Calculated properties

With rev-vdW-DF2, we obtain for SiI₂OCH(CH₃)₂(ads) on Ti₅Si₃(0001) with Si/Ti termination (remark: the program warned about an electronic state; some starts fell apart, so it may be short-lived) a closest O(ads)–Ti(surf) contact of 2.18 angstrom, a closest Si(ads)–Ti(surf) contact of 2.58 angstrom, a closest I(ads)–Ti(surf) contact of 3.01 angstrom, a C–C bond length in the adsorbate of 1.52 angstrom, a C–O bond length in the adsorbate of 1.47 angstrom and an O–Si bond length in the adsorbate of 1.69 angstrom.